DFT results

At the PET-OMAD-S (machine-learned potential) level, LiTiNO (Pmmn) (remark: without LO-TO splitting) shows a highest optical phonon frequency at Γ of 660 1/cm.
According to r2SCAN, orthorhombic GaAlIn2Sc8 (No. 44) ((100) biaxial strain, ε_∥ = +4.5%, ε_⊥ = 0) has a D(E) averaged from about 0.4 eV below to about 0.4 eV above E_F of 1.109 states/eV per atom, a strain energy of 40.97 meV/atom and a mean in-plane normal stress in the tension-positive convention of 5.887 GPa.
According to PBEsol, orthorhombic Zn2MgSSe2 (No. 44) has a bulk modulus K of 62 GPa.
At the N12 level, trigonal PdRhSrO6 (No. 149) shows a D(E) averaged from about 0.2 eV below to about 0.2 eV above E_F of 0.309 states/eV per atom, a spin polarization near the Fermi level of -8.90 % and a highest spin moment of any atom of 1.080 Bohr magnetons.